An ultrathin sheet of ZrMoS2Te2 (Cm) (2-layer stack) was studied in r2SCAN+D3(BJ), where its mean distance to the nearest neighbour equals 2.563 Å, its height between the outermost atoms equals 9.972 Å and its mean spacing of the layers equals 6.535 Å. Within r²SCAN, a (10-10)-oriented surface of CoPt2Cu (R-3m) (film thickness 7.8 Å) is found to have a mean distance to the nearest neighbour of 2.552 Å, a distance between the film's outermost nuclei of 7.114 Å and a shortest distance between two atoms of 2.455 Å. The (001) surface of PdNi2P (Cmcm) (6.5 Å film) was studied in r²SCAN, where its mean distance to the nearest neighbour equals 2.237 Å, its distance between the film's outermost nuclei equals 5.381 Å and its shortest distance between two atoms equals 2.140 Å. The (10-10) surface of Mg3Y3RhPd2 (P-62m) (12.6 Å film) was studied in r²SCAN, where its mean distance to the nearest neighbour equals 2.793 Å, its distance between the film's outermost nuclei equals 11.22 Å and its shortest distance between two atoms equals 2.688 Å. Within r²SCAN, a (110)-oriented surface of ScPdAuZn (F-43m) (film thickness 6.8 Å) is found to have a mean distance to the nearest neighbour of 2.704 Å, a distance between the film's outermost nuclei of 4.645 Å and a shortest distance between two atoms of 2.635 Å. Within r²SCAN, a (001)-oriented surface of Y2C (Fd-3m) (film thickness 5.1 Å) is found to have a mean distance to the nearest neighbour of 2.364 Å, a distance between the film's outermost nuclei of 2.597 Å and a shortest distance between two atoms of 2.339 Å. Within GGA-PBEsol, a (100)-oriented surface of Fe3Ni (Immm) (film thickness 8.6 Å) is found to have a mean distance to the nearest neighbour of 2.369 Å, a distance between the film's outermost nuclei of 7.157 Å and a shortest distance between two atoms of 2.316 Å. Within r²SCAN, a (101)-oriented surface of Ta2Ge (I4/mcm) (film thickness 8.0 Å) is found to have a mean distance to the nearest neighbour of 2.594 Å, a distance between the film's outermost nuclei of 6.721 Å and a shortest distance between two atoms of 2.518 Å. Within r²SCAN, a (11-20)-oriented surface of Ti2PtNiAl2 (P-6m2) (film thickness 8.7 Å) is found to have a mean distance to the nearest neighbour of 2.526 Å, a distance between the film's outermost nuclei of 6.997 Å and a shortest distance between two atoms of 2.406 Å. The (100) surface of LaFeSi2 (Cmcm) (6.2 Å film) was studied in r²SCAN, where its mean distance to the nearest neighbour equals 2.504 Å, its distance between the film's outermost nuclei equals 4.854 Å and its shortest distance between two atoms equals 2.263 Å. A (010)-oriented surface of AgZnGaS3 (Cm) (film thickness 3.8 Å) was studied in HSE06, where its mean distance to the nearest neighbour equals 2.259 Å, its distance between the film's outermost nuclei equals 2.402 Å and its shortest distance between two atoms equals 2.195 Å. Within GGA-PBEsol, a (010)-oriented surface of PbS (P21/m) (film thickness 8.0 Å) is found to have a mean distance to the nearest neighbour of 2.653 Å, a distance between the film's outermost nuclei of 5.692 Å and a shortest distance between two atoms of 2.595 Å. A (001)-oriented surface of Rh4Ni (Immm) (film thickness 19.7 Å) was studied in GGA-PBEsol, where its mean distance to the nearest neighbour equals 2.558 Å, its distance between the film's outermost nuclei equals 18.07 Å and its shortest distance between two atoms equals 2.502 Å. Within HSE06, a (001)-oriented surface of SrGeN2 (P21/c) (film thickness 7.9 Å) is found to have a mean distance to the nearest neighbour of 1.969 Å, a distance between the film's outermost nuclei of 6.854 Å and a shortest distance between two atoms of 1.773 Å. Within r²SCAN, a (100)-oriented surface of YSc2Sb3 (I4/mmm) (film thickness 6.3 Å) is found to have a mean distance to the nearest neighbour of 2.923 Å, a distance between the film's outermost nuclei of 4.684 Å and a shortest distance between two atoms of 2.847 Å. Within r²SCAN, a (10-10)-oriented surface of Ag5Al (P-3m1) (film thickness 10.0 Å) is found to have a mean distance to the nearest neighbour of 2.767 Å, a distance between the film's outermost nuclei of 9.059 Å and a shortest distance between two atoms of 2.666 Å. The (010) surface of Hf2Zr2NbN5 (Imm2) (6.8 Å film) was studied in GGA-PBEsol, where its mean distance to the nearest neighbour equals 2.171 Å, its distance between the film's outermost nuclei equals 4.721 Å and its shortest distance between two atoms equals 2.021 Å. Within r²SCAN, a (11-20)-oriented surface of CaZnGe (P63/mmc) (film thickness 6.4 Å) is found to have a mean distance to the nearest neighbour of 2.633 Å, a distance between the film's outermost nuclei of 4.661 Å and a shortest distance between two atoms of 2.390 Å. Within r²SCAN, the (11-20) surface of HfZrTi2N4 (R-3m) (6.2 Å film) is found to have a mean distance to the nearest neighbour of 2.039 Å, a distance between the film's outermost nuclei of 4.585 Å and a shortest distance between two atoms of 1.961 Å. The (11-20) surface of ScInTe2 (R-3m) (10.4 Å film) was studied in GGA-PBEsol, where its mean distance to the nearest neighbour equals 2.923 Å, its distance between the film's outermost nuclei equals 8.492 Å and its shortest distance between two atoms equals 2.773 Å. Within r²SCAN, a (101)-oriented surface of Y5Sc4In4 (I4/m) (film thickness 13.2 Å) is found to have a mean distance to the nearest neighbour of 3.028 Å, a distance between the film's outermost nuclei of 12.00 Å and a shortest distance between two atoms of 2.844 Å.